Computed values

* SiHCl₃(a) → SiCl₃(a) + H(a) on Si-terminated NiSi₂(111) predosed to a coverage of 8.7 Cl atoms/nm², 1.15 nm² cell: harmonic transition-state theory on RPBE//rev-vdW-DF2 (remark: the surface itself rearranges; the barrier may be too high, as the path starts above the reactants' lowest state; the layer rearranges into a higher form than its reference, and a lower one may exist; may be too fast, as any rise to the separated fragments isn't counted; the reactant is unbound in this method, so this means little) base-10 logarithm of the forward reaction rate constant in s⁻¹ at 200 °C -25.2, base-10 logarithm of the forward reaction rate constant in s⁻¹ at 300 °C -18.6, base-10 logarithm of the forward reaction rate constant in s⁻¹ at 400 °C -13.9
* the reaction CH3OH* → CH2OH* + H* on Ir(111) precovered with 1.9 (EtCp) per nm², 1.61 nm² cell: harmonic transition-state theory on optB88-vdW//rev-vdW-DF2 (remark: the same calculation in rev-vdW-DF2 missed its lab check on clean surfaces' barriers) base-10 logarithm of the forward reaction rate constant in s⁻¹ at 200 °C 4.4, base-10 logarithm of the forward reaction rate constant in s⁻¹ at 300 °C 5.7, base-10 logarithm of the forward reaction rate constant in s⁻¹ at 400 °C 6.7, log10 k_b (s⁻¹ per site, unit coverages) at 300 °C 7.1